Q: What does harmonic transition-state theory on rev-vdW-DF2 give for the reaction Ru(CH2CHCHCH2)(CO)3* → Ru(CO)3* + CH2CHCHCH2* on Ru(0001) precovered with 10.1 O per nm² (1.59 nm² cell) (remark: this method missed its lab check on clean surfaces' barriers; the barrier may be too high, as the path starts above the reactants' lowest state; only an estimate, as no saddle converged; may be too fast, as any rise to the separated fragments isn't counted)?
A: The log10 of the reactive uptake coefficient at 300 °C, excluding site blocking by the layer is 0.0.

Q: What does harmonic transition-state theory on RPBE//rev-vdW-DF2 give for H abstraction from the hfac ligand, Rh(hfac)(CO)2* → Rh(CF3C(O)CC(CF3)O)(CO)2* + H*, on O-covered Rh(211) (5.6 nm⁻²) (1.78 nm² cell, hfac: hexafluoroacetylacetonate) (remark: may be too fast, as any rise to the separated fragments isn't counted)?
A: The log10 of the reactive uptake coefficient at 300 °C, excluding site blocking by the layer is -24.8.

Q: What does HSE06 on r2SCAN geometries give for an added Ni atom in a-AlN (net charge -1, Fermi energy at midgap, cell average over ground-state sites) (remark: not checked against measurements; a learned potential made the glass; charge or spin leaves the guest in some cells)?
A: The formation energy with μ_Ni set to the energy of an isolated Ni atom is -1.45 eV.

Q: What does r2SCAN meta-GGA give for Os migration by the vacancy mechanism in Al3Sc [Pm-3m] (on Al's site, paired with a vacancy of Al)?
A: The Bader charge on Os at the saddle point is -3.45 e, the magnetic moment of Os at the transition state is 0 μ_B, the saddle-point relaxation volume is -0.6 Å3, the shortest Os-Al interatomic distance at the saddle point is 2.45 Å and the shortest Os-Sc interatomic distance at the saddle point is 2.86 Å.

Task: estimate the ωB97M-V//ωB97X-D3(BJ) result for the gas-phase proton-transfer reaction NiCl2 + HI → NiClI + HCl.
Answer: Eckart tunneling coefficient of the highest-lying transition state at 100 °C 1, Eckart tunneling coefficient of the highest-lying transition state at 200 °C 1, Eckart tunneling coefficient of the highest-lying transition state at 300 °C 1 and Eckart tunneling coefficient of the highest-lying transition state at 400 °C 1

Task: estimate the HSE06 hybrid DFT result for the Si-vacancy pair (Si_Hf–V_O) in HfO4Zr [Pc, no. 7] (polar orthorhombic phase, Hf and Zr in alternate (001) planes, charge +1, spin 1/2, on the O site with 2 Hf and 2 Zr at a mean 2.19 Å, about C1 symmetry, nucleus: O with 2 Zr at 2.05 to 2.10 Å and 1 Hf at 2.14 Å, 5.09 Å from the atom with the most spin) (remark: this charge is never the stable one).
Answer: ¹⁷O isotropic hyperfine coupling constant -8.72 MHz, electron–nuclear dipolar coupling constant T for ¹⁷O (A∥ = A_iso + 2T) -1.98 MHz, eQV_zz/h at the ¹⁷O nucleus 1.79 MHz, EFG asymmetry parameter η 0.31, net spin within the atom's Voronoi cell 0.013 electrons and s-orbital spin population in the atom's PAW sphere 0.001 electrons

Task: estimate the HSE06 on r2SCAN geometries result for an In atom (bonded to 5 O; 3.96 Å from the defect) at interstitial H (charge -1; as H on metal; nearest metals Zn at 1.6 Å, Zn at 1.8 Å, Zn at 2.9 Å, In at 2.9 Å and In at 3.1 Å) in non-crystalline In-Zn oxide of metal composition In:Zn = 2:1 (remark: such values missed their lab check, which had only other elements; a learned potential made the glass; usually not the lowest form at this charge).
Answer: ¹¹⁵In NQCC (C_Q) -73 MHz

Q: What does HSE06 hybrid DFT give for vanadium (V, which isn't a vacancy) on Si's site next to a vacancy of Si in 4H-SiC [P63mc] (on the hexagonal site of Si and the quasi-cubic site of Si, net spin 2 μB at charge -1 and 1 μB at charge -2) (remark: the spin is unsure; such values missed their lab check)?
A: The photoluminescence linewidth at 0 K for recombination of a conduction-band electron with the defect in charge state -1 is 0.33 eV and the PL band width W(0 K) for hole capture by the -2 state is 0.34 eV.

Q: What does r2SCAN on HSE06 geometries give for the Ag-Ga pair (Ag_Zn–Ga_Zn) in OZn (charge +1, spin 1/2, about C1 symmetry, nucleus: O with 4 Zn at 1.97 to 2.02 Å, 3.04 Å from the atom with the most spin)?
A: The eQV_zz/h at the ¹⁷O nucleus is 0.32 MHz and the net spin within the atom's Voronoi cell is 0.015 electrons.

Task: estimate the r2SCAN+rVV10 result for the band of the Mo-Cl stretch of Cl bonded to Mo (mixed with the Hf-O stretch of O bonded to Hf and Mo; Hf-O stretch of OH bonded to two Hf; 2 modes per cell) at the reacting site after the step O-H* + MoO2Cl2 → O-MoO2Cl* + HCl on hydroxylated monoclinic HfO2(-111) slab carrying 2.3 bridging and 2.3 terminal OH groups per square nanometer (lateral cell size 1.3 nm²) (remark: not checked against measurements; the product may have lower forms; less sure, as it couples to atoms that were held).
Answer: IR band intensity per simulation cell (electric field along the surface normal) 110 km/mol

Task: estimate the r2SCAN on HSE06 geometries result for the Ca-vacancy pair (Ca_Ga–V_O) in beta-Ga2O3 (charge 0, spin 1/2, on the O site with 3 Ga at a mean 1.91 Å and the Ga site with 6 O at a mean 2.00 Å, about C1 symmetry, nucleus: O with 3 Ga at 1.85 to 1.97 Å, 1.85 Å from the atom with the most spin) (remark: this charge is never the stable one).
Answer: eQV_zz/h at the ¹⁷O nucleus 6.40 MHz and net spin within the atom's Voronoi cell 0.070 electrons

Task: estimate the r2SCAN meta-GGA result for vanadium on the platinum sublattice at the γ_us configuration for (111) slip by 1/6[11-2] in Pt [Fm-3m, no. 225].
Answer: magnetic moment of V far from the fault 0.83 μ_B